First-principles data

Crystal  Space group  Theory  Remark  Calculated bandgap energy [eV]
Bi2 Fe2 N1 Sr2  C2/m  DFT-LDA  not the ground state  0.00
Ir2CoNi  I-4m2  hybrid DFT (HSE06)  -  0.00